{"compound": "Rb2Nb2P2S11", "space_group": "No. 11", "method": "r2SCAN+rVV10", "elastic stiffness C44 [GPa]": 2.3, "elastic stiffness C55 [GPa]": 5.7, "elastic stiffness C66 [GPa]": 4.5, "elastic stiffness C15 [GPa]": -2.0, "elastic stiffness C25 [GPa]": 1.0, "elastic stiffness C35 [GPa]": 2.0}
{"compound": "Na2MnPd2O6", "space_group": "No. 12", "method": "r2SCAN+U", "NN Pd–O separation [Å]": 2.01, "NN Mn–O separation [Å]": 2.10, "NN Na–O separation [Å]": 2.36}